First-principles data

HSE06 on r2SCAN geometries predicts that a Ga atom (neighbours O at 1.86, 1.89 and 1.91 Å; nearest metal Ga at 3.13 Å; 1.99 Å from the defect) with the most spin in its sphere at an O vacancy (charge +1; the missing O was bonded to 3 Ga; nearest metals Ga at 2.0 Å, Ga at 2.0 Å, Ga at 2.4 Å, In at 3.4 Å and Ga at 3.7 Å) in amorphous In-Ga oxide (In:Ga = 1:1) (remark: not checked against measurements; a learned potential made the glass; it may ionize in a larger cell; this method's Ga and In couplings were 30 to 70% too small in two measured radicals; the isotropic part lacks core polarization; this form is never the stable one in HSE06) has a ⁶⁹Ga isotropic hyperfine coupling constant of 3635 MHz, a ⁶⁹Ga principal HFCC (smallest in magnitude) of 3560 MHz, a ⁶⁹Ga HFC tensor principal value of intermediate magnitude of 3561 MHz and a ⁶⁹Ga hyperfine principal value (largest in magnitude) of 3785 MHz.
DFT-r2SCAN predicts that a Ga atom (neighbours O at 1.85, 1.87, 1.95 and 1.96 Å; H at 2.00 Å; nearest metal Ga at 3.12 Å; 1.83 Å from the defect) at an O vacancy holding one H (charge 0; as H on metal; the missing O was bonded to 3 Ga; nearest metals Ga at 1.8 Å, Ga at 2.0 Å, Ga at 2.6 Å, Ga at 2.7 Å and Ga at 3.0 Å) in Ga2O3 (amorphous) (remark: not checked against measurements; a learned potential made the glass; it may ionize in a larger cell; this method's Ga and In couplings were 30 to 70% too small in two measured radicals; the isotropic part lacks core polarization; this form is never the stable one in HSE06) has a ⁶⁹Ga isotropic hyperfine coupling constant of 299 MHz, a ⁶⁹Ga principal HFCC (smallest in magnitude) of 293 MHz, a ⁶⁹Ga HFC tensor principal value of intermediate magnitude of 294 MHz and a ⁶⁹Ga hyperfine principal value (largest in magnitude) of 310 MHz.
HSE06 on r2SCAN geometries predicts that a Ga atom (neighbours O at 1.82, 1.82 and 1.90 Å; H at 1.98 Å; nearest metal Ga at 2.73 Å; 1.61 Å from the defect) at an O vacancy holding one H (charge 0; as H on metal; the missing O was bonded to 3 Ga and 1 Zn; nearest metals Ga at 1.6 Å, Ga at 1.9 Å, Ga at 2.3 Å, Zn at 2.7 Å and Ga at 3.4 Å) in amorphous ternary oxide containing gallium and zinc in a mole ratio of 5 to 1 (remark: not checked against measurements; a learned potential made the glass; this method's Ga and In couplings were 30 to 70% too small in two measured radicals; the isotropic part lacks core polarization; this form is never the stable one in HSE06) has a ⁶⁹Ga isotropic hyperfine coupling constant of 506 MHz, a ⁶⁹Ga principal HFCC (smallest in magnitude) of 467 MHz, a ⁶⁹Ga HFC tensor principal value of intermediate magnitude of 474 MHz and a ⁶⁹Ga hyperfine principal value (largest in magnitude) of 579 MHz.
HSE06 on r2SCAN geometries predicts that a Ga atom (neighbours O at 1.86, 1.87, 1.94, 1.95 and 2.21 Å; nearest metal Ga at 2.73 Å; 2.01 Å from the defect) at an O vacancy holding one H (charge 0; as H on metal; the missing O was bonded to 2 Ga and 1 Zn; nearest metals Ga at 1.9 Å, Ga at 2.0 Å, Zn at 2.1 Å, Ga at 2.6 Å and Zn at 3.1 Å) in amorphous ternary oxide containing gallium and zinc in a mole ratio of 2 to 1 (remark: not checked against measurements; a learned potential made the glass; this method's Ga and In couplings were 30 to 70% too small in two measured radicals; the isotropic part lacks core polarization; this form is never the stable one in HSE06) has a ⁶⁹Ga isotropic hyperfine coupling constant of 86.0 MHz, a ⁶⁹Ga principal HFCC (smallest in magnitude) of 82.0 MHz, a ⁶⁹Ga HFC tensor principal value of intermediate magnitude of 83.0 MHz and a ⁶⁹Ga hyperfine principal value (largest in magnitude) of 93.0 MHz.